DFT-PBEsol gives MnRh3Pt(010) [P21/m] (3.8 Å film) (remark: not the ground state) an E_surf of 2.60 J m⁻².